1. KSnSb [P63mc, No. 186]: r2SCAN+rVV10 EFG Vzz (Sb) -13.0 ×10²¹ V/m², EFG asymmetry parameter η at the Sb site 0.00, magnitude of the Sb quadrupole coupling constant 171 MHz, highest Sb NQR frequency 51.3 MHz